| Crystal | Symmetry | System | Functional | Remark | Result |
|---|---|---|---|---|---|
| SnMg2O4 | C2/m, #12 | - | PBEsol | - | average electron effective mass 0.29 m0 |
| TiNbMn4 | F-43m | - | r²SCAN | doubtful | electronic density of states near the Fermi level (within about 0.2 eV) 0.508 states/eV per atom; spin polarization near EF 45.82 %; max. atomic spin moment ms 1.956 μ_B |
| PtCo3Mn4 | P4/mmm, #123 | - | PBEsol | - | total magnetic moment per atom 2.11 μB per atom |
| Pd2Ge | P4/nmm | +2.4% biaxial strain in the (001) plane | PBEsol | - | cell volume per atom 15.6 Å^3/atom |
| Al2GaCr | I4/mmm, #139 | - | r²SCAN | - | ΔEf -0.16 eV per atom |
| CdAu2SiS2Se2 | C2, #5 | - | PBEsol | - | bulk modulus B 41 GPa |
| BS | P63mc, #186 | - | RPA@r2SCAN | - | ΔEf 0.41 eV per atom |
| RhUP2 | P4/nmm, #129 | - | PBEsol | - | electronic density of states near the Fermi level (within about 0.2 eV) 1.183 states/eV per atom |
| Ti3VC2N2 | R-3m | on the lattice of Ti3TaC2N2 | N12 | - | theoretical band gap 0.00 eV |
| Pd4CaO8 | R-3m, #166 | - | PET-OMat-S (machine-learned potential) | - | polycrystalline shear modulus in the Voigt-Reuss-Hill approximation 33.57 GPa; E_VRH 88.28 GPa; C11 166.7 GPa; C12 81.43 GPa; C13 46.37 GPa; C33 88.35 GPa |
| SiC2N4 | Pn-3m | - | MACE-MPA-0 (machine-learned potential) | - | ΔEf -0.30 eV per atom |
| GaHg2PtGd4 | Pmmm, #47 | uniaxially strained by -2.25% along [010] | PBEsol | - | electronic density of states near the Fermi level (within about 0.2 eV) 0.826 states/eV per atom; spin polarization near EF 1.15 %; max. atomic spin moment ms 7.027 μ_B; energy difference ΔE with respect to the unstrained lattice 1.634 meV/atom; stress along the uniaxial loading direction (positive for tension) -1.129 GPa |
| ordered Mg0.25Zn0.75Po | P-43m, #215 | - | r²SCAN | - | ΔEf -0.41 eV per atom |
| PtRh5Al6 | Cmmm | - | r²SCAN | - | electronic density of states near the Fermi level (within about 0.4 eV) 0.320 states/eV per atom |
| Nb2GaAlO8 | Cm, #8 | under uniaxial strain of +1% in the [001] direction, other dimensions fixed | PBEsol | - | theoretical direct band gap 3.793 eV |
| Zn3Hg2MgCaS7 | Cm, #8 | pressurized to 2 GPa | r²SCAN | - | cell volume per atom 22.4 Å^3/atom |